First-principles data

r²SCAN+rVV10 run on C15H15NO (space group P2_1, #4) finished: nitrogen 2p occupation number per atom = 3.8, occupied N 2p band center relative to the valence band maximum = -3.68 eV